With RPBE on r2SCAN+rVV10 geometries, we obtain for a single Cs adatom on freestanding graphene with a six-atom vacancy where one complete ring is removed (remark: the same calculation in r2SCAN+rVV10 missed its lab check) a binding energy at the most stable site, relative to the free atom (positive = bound) of 2.73 eV, a saddle-point energy for permeation relative to the free atom of -2.04 eV, an energy at the global minimum site vs. adatom on the pristine sheet of -1.63 eV and an energy change from an adatom on the pristine sheet to the transition state for crossing the sheet of -0.95 eV.

With PBEsol ΔSCF on r2SCAN+rVV10 geometries, we obtain for a surface Mo atom (bonded to 2 O and 10 Mo, and to N of the adsorbate; 1.0 Å below the adsorbate-free surface's top heavy atom) beside intact adsorbed N2O on 0.5 ML O(3-fold hollow)/Mo(110)-(2×1) (coverage 0.89 per nm²) (remark: at best metastable, as a reacted form is lower) a Mo 3d5/2 core-level binding energy (CLBE, Fermi-level reference, aligned to one measured peak) of 228.38 eV and a Mo 3d5/2 chemical shift referenced to the substrate's own Mo 3d5/2 line of 0.48 eV.

Calculations on the etch step (*N)2SiF2 + HF(g) + H2O(g) → (*N)SiF3 + *NH + H2O(g) (HF breaking the Si-N back bond, with H2O as the proton's relay; once the site has reacted with 1 HF) on amorphous Si$_{3}$N$_{4}$ surface terminated with 4.3 NH$_{2}$ and 4.3 NH per nm² (at the Si that starts bonded to F at 1.59, F at 1.61, N at 1.73 and N at 1.75 Å, whose 1.73 Å bond breaks, 1.16 nm² cell) with HSE06-D3(BJ)//r2SCAN+rVV10 (remark: its edge-sharing tetrahedra may be unusually reactive; one patch of a glass that a learned potential made; one site of one small amorphous model; the surface is metastable, as it has a lower form) yield a calculated thin-slab band gap including surface states after the reaction step and removal of any gaseous product of 4.72 eV, an E$_{HOMO}$ of the reacted slab (E$_{vac}$ = 0, any gas product removed) of -5.57 eV and a lowest unoccupied energy level of the slab relative to vacuum after the reaction step and removal of any gaseous product of -0.85 eV.

With r2SCAN + a Boltzmann size-effect model, we obtain for CaCu$_{2}$Ge$_{2}$ [I4/mmm, no. 139] ((110) top surface, current along [1-10], single crystal with fully diffuse surfaces) (remark: not checked against measurements; its bulk resistivity comes from a calculation that missed its lab check) a resistivity of a 5 nm wide square wire at 295 K of 40.1 μΩ-cm, a resistivity of a 10 nm wide square wire at 295 K of 25.8 μΩ-cm and a resistivity of a 20 nm wide square wire at 295 K of 18.6 μΩ-cm.

Calculations on the reaction AlCl* + H* → Al* + HCl* on Al/Rh-terminated RhAl(110) with rev-vdW-DF2 (remark: this method puts whole depositions too far uphill) yield a reaction energy relative to isolated adsorbed species, without coadsorbate interactions of 2.29 eV.

Calculations on the reaction C2H3O2* → C2H3O* + O* at a full inhibitor layer of acetic acid (bound by AcOH → C2H3O2* + ½ H2; 6.8 per nm²) on bare Co(0001) (1.47 nm² cell) with RPBE//r2SCAN+rVV10 (remark: r2SCAN+rVV10 missed its lab check on layers' densities and losses; other bonds change too; the products may lie far above their lowest places) yield an E$_{rxn}$, adsorbed final state of 1.52 eV.

With HSE06, we obtain for Te on O's site in monoclinic ZrO2 [P21/c] (on the O site with 4 Zr neighbours at a mean 2.21 Å, net spin 1 μB at charge +5 and 0 μB at charge +4, in a metastable form at charge +4) (remark: it has rearranged away from the named sites; one charge is never the lowest (negative U); an unsure charge correction; such energies were too low in their lab check) a vertical luminescence energy for conduction-band electron capture, initial defect charge +5 of 3.05 eV and a vertical optical transition energy for electron ionization at q = +4 of 4.85 eV.

Calculations on the aqueous cleavage of the Si-N bond of SiH(NH2)2-NHSiH3 (a cluster model of hydrogen-rich nitride or polysilazane) by HF (3 further explicit waters, etchant at 1 mol/L, associative path) with DLPNO-CCSD(T)/CBS//B3LYP-D4 plus ωB97M-V/SMD solvation (remark: this method missed its lab check; probably overstates the barrier, as another protonated group would leave first; ωB97M-V's Si-N barriers are far below those from measured etch rates) yield a Δ‡G at 25 °C (greatest increase from the reactants or any preceding local minimum) of 67.6 kJ mol⁻¹ and a log₁₀(k$_{TST}$/s⁻¹) per bond (25 °C, [etchant] = 1 M) of 0.9.

With transition-state theory on rev-vdW-DF2//r2SCAN+rVV10 (no better than guessing on published processes), we obtain for the initial uptake of Hf(NO3)4 with no inhibitor on amorphous Si$_{3}$N$_{4}$ with 4.3 NH$_{2}$/nm² and 4.3 NH/nm² vs amorphous SiO$_{2}$ with 4.1 OH/nm² (precursor at 10 Pa) (remark: this method missed its lab check on sticking probabilities; first steps on ideal surfaces, not a film's selectivity; one patch of a glass that a learned potential made; the limits are for a further step that takes 1 s or no time; the slab has a lower form; this approach missed its lab check on selectivity; uptake on Si3N4 may be too high) a lower limit of log10 of the uptake rate on Si$_{3}$N$_{4}$ over that on SiO$_{2}$ at 150 °C of 3.1 and an upper bound on log10(r_Si$_{3}$N$_{4}$/r_SiO$_{2}$) at 150 °C of 4.7.

Calculations on the gas-phase reaction AlH(CH3)F → AlF + CH4 with rev-vdW-DF2//PBE0-D3(BJ) (remark: the same calculation in ωB97M-V missed its lab check on main-group barriers) yield an activation enthalpy at 298 K (one step) of 309.8 kJ mol⁻¹.

With PBE0-D3(BJ)//ωB97X-D3(BJ), we obtain for the gas-phase dissociative ionization e⁻ + SnHI → SnI + H⁺ + 2 e⁻ (remark: not checked against measurements) a thermodynamic threshold energy at 0 K of 16.02 eV.

With ωB97M-V//PBE0-D3(BJ), we obtain for the gas-phase reaction Al(NMe2)(OH)2 → Al(OH)2 + NMe2 (remark: not checked against measurements) a bond dissociation energy at 298 K (as an enthalpy) of 391.4 kJ mol⁻¹, a reaction Gibbs energy, Δ$_{r}$G, at T = 298 K and p = 1 bar of 338 kJ mol⁻¹, a reaction Gibbs energy, Δ$_{r}$G, at T = 500 K and p = 1 bar of 302 kJ mol⁻¹ and a reaction Gibbs energy, Δ$_{r}$G, at T = 700 K and p = 1 bar of 266 kJ mol⁻¹.